Calculated properties

ScBi3S6 in P21/m, monoclinic
functional: DFT (r2SCAN)
calculated energy band gap: 1.35 eV

In3AgSb2Te2 in P-4m2, tetragonal, temperature: 300
functional: Boltzmann equation in the hybrid HSE06
average phonon linewidth-to-frequency ratio at 300 K from the Boltzmann transport equation with HSE06: 2.45 %
proportion of lattice thermal conductivity due to interband phonon tunnelling at 300 K (Boltzmann transport, HSE06): 2.05 %

Ni2Si in P-62m, hexagonal
functional: DFT (r2SCAN)
bulk modulus: 216 GPa
observed: Ni2Si (Pbnm, Pnma): bulk modulus 147 GPa (third-order Birch-Murnaghan fit to 75 GPa, X-ray diffraction)

HfAg3Te4 in P-43m, cubic
functional: DFT (r2SCAN)
magnetic moment per atom: 0.00 μB/atom